Computed values

Compound, Space group, Functional, Computed band gap [eV]
monoclinic GeO6Si2, C2, GW (G₀W₀@PBE), 7.94
trigonal AlGaSb2, P3m1, PBE, 0.24